First-principles data

Ca2VF8 (calcium vanadium fluoride) (space group No. 12)
functional: r²SCAN+U
mean atoms-in-molecules (AIM) charge on Ca: 1.71 e
mean atoms-in-molecules (AIM) charge on V: 2.46 e
mean atoms-in-molecules (AIM) charge on F: -0.73 e

Tl2MgSnO6 (space group R3)
functional: DFT-r2SCAN
mean atoms-in-molecules (AIM) charge on Tl: 1.59 e
mean atoms-in-molecules (AIM) charge on Mg: 1.77 e
mean atoms-in-molecules (AIM) charge on Sn: 2.54 e
mean atoms-in-molecules (AIM) charge on O: -1.25 e

Rb3AuI2 (space group Immm)
functional: r²SCAN+rVV10
mean atoms-in-molecules (AIM) charge on Rb: 0.81 e
mean atoms-in-molecules (AIM) charge on Au: -0.81 e
mean atoms-in-molecules (AIM) charge on I: -0.81 e

Y2FeRu3 intermetallic (space group No. 166)
functional: DFT-r2SCAN
mean atoms-in-molecules (AIM) charge on Y: 1.58 e
mean atoms-in-molecules (AIM) charge on Fe: -0.07 e
mean atoms-in-molecules (AIM) charge on Ru: -1.03 e

SrScBS4 (space group No. 11)
functional: DFT-r2SCAN
mean atoms-in-molecules (AIM) charge on Sr: 1.57 e
mean atoms-in-molecules (AIM) charge on Sc: 1.88 e
mean atoms-in-molecules (AIM) charge on B: 1.65 e
mean atoms-in-molecules (AIM) charge on S: -1.28 e

Mg3Ag2Ga4Al2 intermetallic (space group No. 164)
functional: DFT-r2SCAN
mean atoms-in-molecules (AIM) charge on Mg: 1.58 e
mean atoms-in-molecules (AIM) charge on Ag: -1.10 e
mean atoms-in-molecules (AIM) charge on Ga: -1.18 e
mean atoms-in-molecules (AIM) charge on Al: 1.10 e

BiOF (space group No. 57)
functional: DFT-r2SCAN
mean atoms-in-molecules (AIM) charge on Bi: 2.06 e
mean atoms-in-molecules (AIM) charge on O: -1.23 e
mean atoms-in-molecules (AIM) charge on F: -0.83 e

C11H15BO3 (space group No. 2)
functional: r²SCAN+rVV10
mean atoms-in-molecules (AIM) charge on C: 0.02 e
mean atoms-in-molecules (AIM) charge on H: 0.11 e
mean atoms-in-molecules (AIM) charge on B: 2.30 e
mean atoms-in-molecules (AIM) charge on O: -1.37 e

C9H10ClCuNO3P (space group No. 2)
functional: r²SCAN+rVV10
mean atoms-in-molecules (AIM) charge on N: -1.40 e
mean atoms-in-molecules (AIM) charge on H: 0.15 e
mean atoms-in-molecules (AIM) charge on Cu: 0.63 e
mean atoms-in-molecules (AIM) charge on C: 0.24 e
mean atoms-in-molecules (AIM) charge on P: 1.37 e
mean atoms-in-molecules (AIM) charge on O: -1.19 e

TlAgTeF6 (space group No. 143)
functional: DFT-r2SCAN
mean atoms-in-molecules (AIM) charge on Tl: 0.92 e
mean atoms-in-molecules (AIM) charge on Ag: 0.78 e
mean atoms-in-molecules (AIM) charge on Te: 2.76 e
mean atoms-in-molecules (AIM) charge on F: -0.74 e

SbO2H5F6 (space group P-1)
functional: r²SCAN+rVV10
mean atoms-in-molecules (AIM) charge on Sb: 3.41 e
mean atoms-in-molecules (AIM) charge on O: -1.22 e
mean atoms-in-molecules (AIM) charge on H: 0.67 e
mean atoms-in-molecules (AIM) charge on F: -0.72 e

La2SeS (space group No. 166)
functional: r²SCAN+rVV10
mean atoms-in-molecules (AIM) charge on La: 1.55 e
mean atoms-in-molecules (AIM) charge on Se: -1.47 e
mean atoms-in-molecules (AIM) charge on S: -1.63 e

Nb3V5 intermetallic (space group No. 65)
functional: DFT-r2SCAN
mean atoms-in-molecules (AIM) charge on Nb: -0.06 e
mean atoms-in-molecules (AIM) charge on V: 0.04 e

Mg3Pd2In2 intermetallic (space group No. 166)
functional: DFT-r2SCAN
mean atoms-in-molecules (AIM) charge on Mg: 1.53 e
mean atoms-in-molecules (AIM) charge on Pd: -1.97 e
mean atoms-in-molecules (AIM) charge on In: -0.32 e

Pb2Ge(SeO3)4 (space group No. 14)
functional: DFT-r2SCAN
mean atoms-in-molecules (AIM) charge on Pb: 1.48 e
mean atoms-in-molecules (AIM) charge on Ge: 2.57 e
mean atoms-in-molecules (AIM) charge on Se: 2.08 e
mean atoms-in-molecules (AIM) charge on O: -1.16 e

C (space group Fmmm)
functional: r²SCAN+rVV10
mean atoms-in-molecules (AIM) charge on C: 0.00 e

ScMgCu4In2 intermetallic (space group No. 123)
functional: DFT-r2SCAN
mean atoms-in-molecules (AIM) charge on Sc: 1.50 e
mean atoms-in-molecules (AIM) charge on Mg: 1.60 e
mean atoms-in-molecules (AIM) charge on Cu: -0.68 e
mean atoms-in-molecules (AIM) charge on In: -0.20 e

Ca2ZrPt3Si4 (calcium zirconium platinum silicide) (space group No. 115)
functional: DFT-r2SCAN
mean atoms-in-molecules (AIM) charge on Ca: 1.43 e
mean atoms-in-molecules (AIM) charge on Zr: 1.52 e
mean atoms-in-molecules (AIM) charge on Pt: -1.88 e
mean atoms-in-molecules (AIM) charge on Si: 0.31 e

La3BeTiS7 (lanthanum beryllium titanium sulfide) (space group No. 173)
functional: DFT-r2SCAN
mean atoms-in-molecules (AIM) charge on La: 1.94 e
mean atoms-in-molecules (AIM) charge on Be: 1.68 e
mean atoms-in-molecules (AIM) charge on Ti: 1.66 e
mean atoms-in-molecules (AIM) charge on S: -1.31 e

Ba4TeSeI2 (space group No. 10)
functional: r²SCAN+rVV10
mean atoms-in-molecules (AIM) charge on Ba: 1.27 e
mean atoms-in-molecules (AIM) charge on Te: -1.55 e
mean atoms-in-molecules (AIM) charge on Se: -1.58 e
mean atoms-in-molecules (AIM) charge on I: -0.96 e

K2SnF6 (potassium tin fluoride) (space group No. 164)
functional: DFT-r2SCAN
mean atoms-in-molecules (AIM) charge on K: 0.91 e
mean atoms-in-molecules (AIM) charge on Sn: 2.81 e
mean atoms-in-molecules (AIM) charge on F: -0.77 e

α-NaFeO2-type SrHfN2 (space group No. 166)
functional: DFT-r2SCAN
mean atoms-in-molecules (AIM) charge on Sr: 1.41 e
mean atoms-in-molecules (AIM) charge on Hf: 2.38 e
mean atoms-in-molecules (AIM) charge on N: -1.89 e

MnNi12Cu3 intermetallic (space group No. 123)
functional: DFT-r2SCAN
mean atoms-in-molecules (AIM) charge on Mn: 0.70 e
mean atoms-in-molecules (AIM) charge on Ni: -0.07 e
mean atoms-in-molecules (AIM) charge on Cu: 0.04 e

Hf4CuGe (hafnium copper germanide) (space group No. 97)
functional: DFT-r2SCAN
mean atoms-in-molecules (AIM) charge on Hf: 0.77 e
mean atoms-in-molecules (AIM) charge on Cu: -1.33 e
mean atoms-in-molecules (AIM) charge on Ge: -1.74 e

MnO(SO4) (space group No. 62)
functional: r²SCAN+U
mean atoms-in-molecules (AIM) charge on Mn: 2.10 e
mean atoms-in-molecules (AIM) charge on S: 4.11 e
mean atoms-in-molecules (AIM) charge on O: -1.24 e

Ba6Se3SBr2 (space group C2/m)
functional: r²SCAN+rVV10
mean atoms-in-molecules (AIM) charge on Ba: 1.33 e
mean atoms-in-molecules (AIM) charge on Se: -1.52 e
mean atoms-in-molecules (AIM) charge on S: -1.57 e
mean atoms-in-molecules (AIM) charge on Br: -0.92 e

Zr2CrRh (space group P4/mmm)
functional: DFT-r2SCAN
mean atoms-in-molecules (AIM) charge on Zr: 1.23 e
mean atoms-in-molecules (AIM) charge on Cr: -0.84 e
mean atoms-in-molecules (AIM) charge on Rh: -1.62 e

LaCe2UO8 (lanthanum cerium uranium oxide) (space group No. 47)
functional: r²SCAN+U
mean atoms-in-molecules (AIM) charge on La: 2.16 e
mean atoms-in-molecules (AIM) charge on Ce: 2.42 e
mean atoms-in-molecules (AIM) charge on U: 2.87 e
mean atoms-in-molecules (AIM) charge on O: -1.23 e

Sr3Bi2 (space group I-42d)
functional: r²SCAN+rVV10
mean atoms-in-molecules (AIM) charge on Sr: 1.35 e
mean atoms-in-molecules (AIM) charge on Bi: -2.03 e

Ca5V3O12F (space group No. 2)
functional: DFT-r2SCAN
mean atoms-in-molecules (AIM) charge on Ca: 1.65 e
mean atoms-in-molecules (AIM) charge on V: 2.23 e
mean atoms-in-molecules (AIM) charge on O: -1.17 e
mean atoms-in-molecules (AIM) charge on F: -0.85 e

Au7Ge (space group Fm-3m)
functional: DFT-r2SCAN
mean atoms-in-molecules (AIM) charge on Au: -0.07 e
mean atoms-in-molecules (AIM) charge on Ge: 0.47 e

SrPt2Zn9 intermetallic (space group No. 141)
functional: DFT-r2SCAN
mean atoms-in-molecules (AIM) charge on Sr: 1.38 e
mean atoms-in-molecules (AIM) charge on Pt: -1.25 e
mean atoms-in-molecules (AIM) charge on Zn: 0.12 e